DFT results

r2SCAN+rVV10 + harmonic transition-state theory on rescaled rev-vdW-DF2 geometries and vibrations run on C ingress at the Al-terminated (110) face of Al3Ti, 1.4 C atoms/nm², from its most stable site up to 2.15 Å deep to that 2.15 to 5 Å deep (remark: not checked against measurements; a whole plane shifted sideways, so it may depend on the slab's size) finished: base-10 logarithm of the rate constant in s⁻¹ at 200 °C = -10.9, base-10 logarithm of the rate constant in s⁻¹ at 300 °C = -6.7, base-10 logarithm of the rate constant in s⁻¹ at 400 °C = -3.7
optB88-vdW//rev-vdW-DF2 run on cyclo[C(CH2CH3)CH2CH2CH2CH](ads) → cyclo[C(CH2CH3)CH2CH2CHCH](ads) + H(ads) over Al-terminated NiAl (100) (remark: not checked against measurements) finished: reaction energy for separately adsorbed reactants and products = -0.41 eV
rev-vdW-DF2 run on Mn_4 cluster on the clean wurtzite ZnO(10-10) surface, lowest form found, unreacted with the surface (remark: the same calculation in r2SCAN+rVV10 missed its lab check; rests on an intact structure that is metastable against reacting with the surface) finished: Eb = (E_slab + n E_atom − E_cluster/slab)/n = 2.50 eV, energy cost of dividing into two surface-bound clusters with 2 and 2 atoms = -0.29 eV
ωB97M-V//ωB97X-D3(BJ) run on the gas-phase silylation GeCl4 + Si2Cl6 → GeCl3SiCl3 + SiCl4 finished: Eckart κ(T) for the highest transition state at T = 100 °C = 1, Eckart κ(T) for the highest transition state at T = 200 °C = 1, Eckart κ(T) for the highest transition state at T = 300 °C = 1, Eckart κ(T) for the highest transition state at T = 400 °C = 1
PBEsol on rescaled r2SCAN geometries run on Al [No. 225], suspended 2.41 nm diameter [111]-oriented nanowire, 199 atoms per repeat (remark: this method missed its lab check on elements' work functions) finished: WF = 4.10 eV
r2SCAN molecular dynamics run on AlSb [No. 216], knocked-on aluminum atom, bonded to 4 Sb, 144-atom cell at 0 K, kicked along [-1 0.15 0.55], 46° from pointing at a bonded neighbour, on a line that passes 1.2 Å from the Sb atom 5.0 Å ahead finished: peak kinetic energy of any non-PKA atom (18.8 eV recoil) = 3.8 eV, peak kinetic energy of any non-PKA atom (20.6 eV recoil) = 4.7 eV
LAK ΔSCF on r2SCAN geometries run on amorphous GaZnO_x (Ga/Zn = 5/1), Ga atom (with a share of the trapped electrons; neighbours O at 1.92, 1.94 and 1.97 Å; nearest metal Ga at 2.48 Å; 1.56 Å from the defect) at an O vacancy with one H 2.9 Å away (charge -1; as H on metal; the missing O was bonded to 3 Ga; the metals nearest to the vacant site are Ga at 1.6 Å, Ga at 1.6 Å, Ga at 2.1 Å, Ga at 3.4 Å and Ga at 3.4 Å) (remark: not checked against measurements; a learned potential made the glass; metals trap two of the electrons; without the cell's charged background, about 0.2 eV higher per unit of positive charge) finished: ΔEB(Ga 2p) with respect to the pristine-film Ga average = -0.58 eV
HSE06 run on α-Al2O3, complex of a missing oxygen atom and gallium incorporated on the aluminum sublattice (v_O–Ga_Al), net spin 0 μB at charge 0 and 1 μB at charge -1 (remark: such values missed their lab check) finished: emission linewidth at 0 K for hole capture by the -1 charge state = 0.68 eV
HSE06 ΔSCF run on SiO2/Al0.25Ga0.75N (polar faces), O atom (bonded to 1 Si at 1.60 Å and 1 Ga at 1.81 Å with an angle of 120°; 3.1 Å from the defect's centre; 0.9 Å into the amorphous SiO2 from the interface at the metal face (0001) of Al0.25Ga0.75N) at a Ga dangling bond (backed by three N) (charge 0; spin moment 1 μB; 0.5 Å into the Al0.25Ga0.75N from the interface at the metal face (0001) of Al0.25Ga0.75N) in a stack (remark: atoms' shifts narrowly missed their lab check; one small model of the interface; the mean of any spin-split line) finished: ΔEB(O 1s) referenced to the average line position inside the a-SiO2 layer without the defect = -1.64 eV
r2SCAN run on 4H-SiC, complex of phosphorus incorporated on the silicon sublattice and gallium incorporated on the silicon sublattice (P_Si–Ga_Si), 4H polytype, charge 0, on the Si site with 4 C at 1.89 to 1.90 Å and the Si site with 4 C at 1.88 to 1.89 Å (remark: such values missed their lab check) finished: initial-state ΔBE(C 1s) vs. defect-free crystal (single atom at r = 1.1 Å from defect center) = 0.33 eV, initial-state C 1s core-level binding-energy shift relative to the perfect crystal, averaged over 2 atoms 2.4 Å from the defect center = 0.84 eV, initial-state C 1s core-level binding-energy shift relative to the perfect crystal, averaged over 2 atoms 2.5 Å from the defect center = -0.52 eV, initial-state Si 2p core-level binding-energy shift relative to the perfect crystal, averaged over 4 atoms 2.7 Å from the defect center = 0.00 eV, initial-state ΔBE(C 1s) vs. defect-free crystal (single atom at r = 3.2 Å from defect center) = 0.79 eV, initial-state ΔBE(C 1s) vs. defect-free crystal (single atom at r = 3.4 Å from defect center) = -0.49 eV
r2SCAN+rVV10 run on amorphous SiO2 with 4.1 × 10¹⁴ F atoms/cm², etch step (*O)3SiF + ClF3(g) → (*O)2SiF2 + *OClF2 (ClF3 breaking the Si-O back bond), at the Si that starts bonded to F at 1.56, O at 1.61, O at 1.62 and O at 1.64 Å, whose 1.64 Å bond breaks, 1.45 nm² cell (remark: not checked against measurements; one patch of a glass that a learned potential made; one site of one small amorphous model; the surface is metastable, as it has a lower form) finished: E_ads of the reactant (negative if bound) = -0.54 eV, reaction energy from separated reactants to product = -1.30 eV, ΔEr for the best of the sites examined (separated reactants to product) = -1.97 eV
r2SCAN on r2SCAN+rVV10 geometries run on NH2-, OH- and NH-terminated amorphous Si2N2O (1.7, 3.4 and 3.4 per nm², respectively), C atom (bonded to 3 H and C; one of 2 alike) of intact adsorbed acetone, coverage 0.85 per nm² (remark: one small patch, and a learned potential made the glass; the surface is metastable, as it has a lower form) finished: atoms-in-molecules (AIM) charge on C in the ground state = -0.02 e, final-state partial charge on C from Bader analysis, including the charge of the core hole = -1.11 e, ΔN_Bader of the adsorbate (core-hole state minus ground state, overestimates charge transfer) = 0.19, spread of initial-state C 1s binding-energy shifts over like sites (maximum minus minimum) = 0.27 eV